First-principles data

amorphous Ga-Zn-O with Ga:Zn = 2:1, O atom (bonded to 2 Ga and 1 Zn at 1.84 to 1.95 Å), quenched structure 8, no defects by r2SCAN with semicore states (remark: such values missed their lab check; a learned potential made the glass) → quadrupole coupling C_Q of ¹⁷O 5.21 MHz
6-cation-layer rutile (P42/mnm) TiO2(110) slab in vacuum, 2×1 supercell, non-passivated, 1 Ba_Ti and 1 V_O in each 38 Å² cell, dopants placed in the outermost cation layer by one-shot HSE06 on r2SCAN+rVV10 orbitals and geometries (remark: not checked against measurements; the k-mesh can miss a band edge) → ionisation energy (face near the dopants) 7.06 eV, ionisation energy (far face) 8.34 eV
aqueous cleavage of the Si-Si bond of Si(NH2)3-SiH3 (a cluster model of silicon-rich nitride) by water, 3 additional explicit water molecules, pure water, associative mechanism by r2SCAN-D4/SMD//B3LYP-D4 (remark: this method missed its lab check) → Gibbs energy of the product complex relative to the separated reactants (25 °C) -127.5 kJ/mol
Ta (Im-3m), interstitial B at the 1/2⟨111⟩ 71° mixed dislocation, Burgers vector 1/2⟨111⟩, line along ⟨111⟩, glide plane (110), one defect per 8.5 Å of line by DFT (PBEsol) → distance from B to its nearest atom (at the core) 2.26 Å, Löwdin charge of B (at the core) -0.79 e, distance of its best site from the core's centre 0.8 Å, excess Voronoi volume of its best site in the clean core 0.3 %
Si0.5Ge0.5(100) with Si–Ge dimers carrying OH on the Si and H on the Ge, the Si end alternating from side to side along the row, recoil ejection of GeH from the surface, one trajectory at 0 K in a 1.22 nm² cell, GeH recoiling as a unit along the outward normal with 8.597 eV, with 3 Ge-Si bonds to the surface and Ge 2.14 Å under the highest atom, departing fragment: kicked atoms with clinging ligands, less any broken away by r2SCAN molecular dynamics → rise of the departing fragment (at 11.8 fs) 0.55 Å, rise of the departing fragment (at 23.8 fs) 1.05 Å, rise of the departing fragment (at 37.3 fs) 1.51 Å, rise of the departing fragment (at 56.15 fs) 2.01 Å, rise of the departing fragment (at 81.43 fs) 2.51 Å, rise of the departing fragment (at 112.32 fs) 3.01 Å
the aqueous cleavage of the Ta-O bond of TaO(OH)2-OTaO(OH)2 (a cluster model of Ta2O5) by OH⁻, 2 further explicit waters, etchant at 1 mol/L, hydrolysis by ωB97M-V/SMD//B3LYP-D4 (remark: this method missed its lab check; the change with temperature is unreliable; rough, as its top isn't a saddle; the metal has fewer neighbors than in many solids, so may react far more easily than its film; the metal may hold too few waters; ωB97M-V's barriers on metals are below measured ones; forms with a further bridge, which can be much lower, were left out) → Gibbs energy barrier at 80 °C (largest rise from the reactants or any minimum reached first) 50.2 kJ/mol, log10 of the Eyring rate per bond in s⁻¹ (80 °C, 1 mol/L of etchant) 5.4
amorphous In-Ga-Zn oxide (In:Ga:Zn = 3:2:1), In atom (with a share of the trapped electrons; neighbours O at 2.13, 2.13 and 2.18 Å; nearest metal Zn at 3.04 Å; 1.7 Å from the defect) at an O vacancy (charge 0; the missing O was bonded to 2 In, 1 Ga and 1 Zn; nearest metals In at 1.7 Å, Ga at 1.8 Å, Zn at 2.2 Å, In at 2.4 Å and In at 3.4 Å) by r2SCAN meta-GGA (remark: a learned potential made the glass) → gain of s electrons in the atom's sphere (relative to the same atom without the defect) 0.14
bulk crystalline LaCl3 (P63/m), etch reaction LaCl3(s) + 2 H2(g) → LaH2Cl(g) + 2 HCl(g) by ωB97M-V//r2SCAN+rVV10 (remark: only r2SCAN+rVV10 has a lab check's verdict) → overall reaction energy per atom removed 8.59 eV